Compound & System & Functional & Remark & Result \\
\hline
wurtzite ZnO, clean (10-10) surface & ordered monolayer of the carboxylic acid C13H23F3O2 (R-COOH → RCOO* + H*, R = 12,12,12-trifluorododecyl, H* on a surface anion), 3.98 molecules per nm², 2 per cell & r2SCAN+rVV10 on rev-vdW-DF2 geometries & not checked against measurements & ΔE$_{rxn}$ per molecule (vs uncoated surface + gas, negative if favourable) -3.24 eV \\
clean Ir(111) & ordered monolayer of the carboxylic acid C13H23F3O2 (R-COOH → RCOO* + ½ H2, R = 12,12,12-trifluorododecyl), 3.93 molecules per nm², 1 per cell & BEEF-vdW on rev-vdW-DF2 geometries & not checked against measurements; a thicker slab probably binds a little more strongly & ΔE$_{rxn}$ per molecule (vs uncoated surface + gas, negative if favourable) -1.32 eV \\
clean Ag(111) & ordered monolayer of the carboxylic acid C12H22O2 (R-COOH → RCOO* + ½ H2, R = undec-10-enyl), 4.63 molecules per nm², 1 per cell & r2SCAN+rVV10 on rev-vdW-DF2 geometries & not checked against measurements & ΔE$_{rxn}$ per molecule (vs uncoated surface + gas, negative if favourable) -1.27 eV; substrate work function before coating 4.53 eV \\
hexagonal 4H-SiC(0001) with one OH per top-layer Si & ordered monolayer of the aminosilane C14H16F17NSi (O-H* + R-SiMe2(NMe2) → O-SiMe2R* + HNMe2, R = 1H,1H,2H,2H-perfluorodecyl), 2.44 molecules per nm², 1 per cell & r2SCAN+rVV10 on rev-vdW-DF2 geometries & not checked against measurements; on the hexagonally stacked one of this polytype's two terraces & ΔE$_{rxn}$ per molecule (vs uncoated surface + gas, negative if favourable) -0.95 eV \\
clean Au(111) & ordered monolayer of the carboxylic acid C12H24O3 (R-COOH → RCOO* + ½ H2, R = 11-hydroxyundecyl), 3.92 molecules per nm², 2 per cell & rev-vdW-DF2 & not checked against measurements; without the herringbone reconstruction & ΔE$_{rxn}$ per molecule (vs uncoated surface + gas, negative if favourable) -0.73 eV; SAM formation energy per area vs the unfunctionalized surface and gas-phase precursor (favorable when negative) -2.9 eV/nm²; substrate work function before coating 5.49 eV \\
bare AlN(10-10) & ordered monolayer of the sulfonic acid C10H5F17O3S (R-SO3H → RSO3* + H*, R = 1H,1H,2H,2H-perfluorodecyl, H* on a surface anion), 3.24 molecules per nm², 1 per cell & r2SCAN+rVV10 on rev-vdW-DF2 geometries & not checked against measurements & ΔE$_{rxn}$ per molecule (vs uncoated surface + gas, negative if favourable) -6.08 eV \\
pristine (110) surface of rutile SnO$_{2}$ & ordered monolayer of the thiol C11H24S (R-SH → RS* + H*, R = undecyl, H* on a surface anion), 2.33 molecules per nm², 1 per cell & rev-vdW-DF2 & not checked against measurements; sensitive to the slab's thickness & ΔE$_{rxn}$ per molecule (vs uncoated surface + gas, negative if favourable) -2.78 eV; SAM formation energy per area vs the unfunctionalized surface and gas-phase precursor (favorable when negative) -6.5 eV/nm² \\
clean Al(111) & ordered monolayer of the carboxylic acid C12H24O3 (R-COOH → RCOO* + ½ H2, R = 11-hydroxyundecyl), 4.15 molecules per nm², 2 per cell & BEEF-vdW on rev-vdW-DF2 geometries & not checked against measurements; a thicker slab binds a little more weakly & ΔE$_{rxn}$ per molecule (vs uncoated surface + gas, negative if favourable) -2.41 eV \\